Computed values

At the DFT (LDA) level, hexagonal BaLiBi [P6_3/mmc] (+5.4% shear deformation between [0001] and [1-100]) (remark: doubtful) shows an electron band mass of 0.30 mₑ.

At the DFT-r2SCAN level, tetragonal NaIn3P2Te2 [P-4m2] shows an electron band mass of 0.12 mₑ.

At the DFT-PBEsol level, orthorhombic Ge2HfSiO8 [Pmmm] shows an electron band mass of 0.32 mₑ.

According to HSE06+D3, CB4Cl6O [R3m] (remark: doubtful: the result may have an error that comes from the set-up or the analysis) has an electron band mass of 2.53 mₑ.

At the HLE16 level, cubic CaTiIrGa [F-43m] (remark: doubtful) shows an electron band mass of 1.41 mₑ.

At the mBJ level, monoclinic BeP2 (beryllium diphosphide) [P2_1/c] (pressurized to 2.5 GPa) (remark: doubtful) shows an electron band mass of 0.49 mₑ.

According to DFT-r2SCAN, orthorhombic KAcCl4 [Imma] has an electron band mass of 0.94 mₑ.

According to DFT-PBEsol, tetragonal SnZnSe2 [I-42d] has an electron band mass of 0.29 mₑ.

At the DFT-r2SCAN level, orthorhombic Ba3CdO4 [Cmmm] (lattice parameters set to Ba3SrO4 values) shows an electron band mass of 0.34 mₑ.

At the DFT-r2SCAN level, tetragonal Na2GeI4 [I4/mmm] shows an electron band mass of 0.14 mₑ.

At the LMBJ level, trigonal CsRbCaFeH6 [P3m1] shows an electron band mass of 0.77 mₑ.

According to MS2, wurtzite gallium monoarsenide [P6_3mc] (biaxial ε∥ = -3%, (11-20) plane) has an electron band mass of 0.14 mₑ. In experiments on unstrained GaAs (F-43m), the electron mass is 0.07 m_e (band edge).

According to rVV10, triclinic C16H22Br6F2Sb2Sn [P-1] (remark: doubtful) has an electron band mass of 1.98 mₑ.

At the MS2 level, tetragonal Cs2KSnOF5 [I4mm] shows an electron band mass of 0.55 mₑ.

According to LMBJ, tetragonal SrMg2P2 [I4/mmm] has an electron band mass of 0.33 mₑ.

At the r2SCAN+D3(BJ) level, cyclododecasulfur (elemental sulfur) shows an electron band mass of 0.90 mₑ.

According to DFT-PBEsol, tetragonal Gd2CrO6 [I-42m] has an electron band mass of 1.38 mₑ.

At the SCAN level, triclinic C10H10O4S2 [P-1] (pressurized to 6 GPa) shows an electron band mass of 1.28 mₑ.

At the HSE06+D3 level, monoclinic C7Cl5N [Pc] (remark: doubtful) shows an electron band mass of 3.21 mₑ.

According to r2SCAN+D3(BJ), monoclinic Ga4TeSe3 [Cm] (+0.8% strain applied along the [010] axis) has an electron band mass of 0.17 mₑ.

At the PBEsol+D3(BJ) level, Pb3Be3S2Se4 [Cm] shows an electron band mass of 0.59 mₑ.

At the HSE06+D3(BJ) level, Pd3Nb2S8 [P-3m1] shows an electron band mass of 1.45 mₑ.

According to PBEsol+D3(BJ), orthorhombic Ag3NbSe2Te2 [Fmm2] (lattice parameters set to K3NbSe2Te2 values) has an electron band mass of 0.75 mₑ.

At the r2SCAN+D3(BJ)-ATM level, monoclinic Ca2Sb2O7 (calcium pyroantimonate) [P2_1] shows an electron band mass of 0.56 mₑ.

At the DFT-PBEsol level, NaZn2AlSe4 [Ama2] shows an electron band mass of 0.12 mₑ.

According to HSE06+D3, trigonal Hf2Zr2S7Se [P3m1] (-1% strain applied along the [0001] axis) has an electron band mass of 0.65 mₑ.

According to DFT-HSE06, monoclinic Cu2SrCaMg2Si2N6 [C2] has an electron band mass of 0.41 mₑ.

At the PBEsol+D3(BJ) level, tetragonal Ga2Se2Te [I4_1md] (biaxial ε∥ = -1%, (100) plane) (remark: doubtful) shows an electron band mass of 0.37 mₑ.

At the SG4 level, trigonal Mg2Be4Se3Te3 [P3m1] (lattice parameters set to Cd2Be4Se3Te3 values) shows an electron band mass of 0.37 mₑ.

According to DFT (LDA), trigonal Ga7AlSe8 [P3m1] has an electron band mass of 0.12 mₑ.

At the DFT (LDA) level, orthorhombic C14H8N2Se3 [Pca2_1] shows an electron band mass of 2.95 mₑ.

According to vdW-DF, monoclinic C5H5BO4 [P2_1/c] (biaxial ε∥ = +1.2%, (001) plane) has an electron band mass of 6.22 mₑ.